Calculated properties

1. Mn2Fe5In intermetallic in I4/mmm, tetragonal, on the lattice of Mn2Fe5Al: HSE12 (remark: doubtful: the cell isn't fully relaxed) calculated band gap 0.00 eV
2. MgCd4S3Te2 in R3m, rhombohedral, +3% uniaxial strain along [0001]: hybrid DFT (HSE06) calculated band gap 0.84 eV